Formula	Symmetry	Case	Functional	E_form (E_F at midgap) [eV]
monoclinic BiSb3Te6	Cm	vacant Bi site, under the most favorable growth conditions for the defect	r2SCAN+rVV10 with HSE06 band edges	0.22